Simulation summary

According to DFT (PBE), Ba₃ZrSn₂O₉ (space group Cmmm) (-2.25% biaxial strain parallel to (001)) has a cell length a of 5.800 Å, a b of 17.40 Å, a cell parameter along the c axis of 4.280 Å, a crystallographic density Dx of 6.801 g/cc, an average nearest-neighbor distance of 2.232 Å and a minimum first-shell coordination distance d_min of Ba of 2.876 Å.
According to DFT (PBEsol), Fe₆CoPt (space group P4/mmm) has a cell length a of 4.043 Å, a cell parameter along the c axis of 5.766 Å, a crystallographic density Dx of 10.38 g/cc and an average nearest-neighbor distance of 2.461 Å.
At the PBE+D3(BJ) level, HfSSe (space group Pm) (-1% biaxial strain in the (001) plane) shows a cell length a of 6.262 Å, a b of 3.622 Å, a cell parameter along the c axis of 11.93 Å, a crystallographic density Dx of 7.107 g/cc, an average nearest-neighbor distance of 2.569 Å and a minimum first-shell coordination distance d_min of Se of 2.641 Å.
In the lab, Ge (cubic, Fd-3m) at ambient pressure shows a density of 5.33 g/cm³ (298 K). In the lab, Ge (diamond, Fd-3m) at ambient pressure shows a = 5.658 Å (table headed low temperature). According to DFT-LDA, Ge (pressurized to 1.5 GPa) has a cell length a of 5.594 Å, a crystallographic density Dx of 5.511 g/cc, an average nearest-neighbor distance of 2.422 Å and a minimum pair distance r_min around Ge sites of 2.422 Å.